Simulation summary

Crystal, Case, Method, Remark, E_ads for reactive adsorption from the gas phase (negative if exothermic) [eV]
Si₂H₆ adsorbed on the clean Co(0001) surface, "coverage 1.19 per nm², reacted: split into Si2H4 (on Co) and 2 × H (on Co), 2 Si-H bonds opened", RPBE, the same calculation in r2SCAN+rVV10 missed its lab check; other products may be lower, -2.44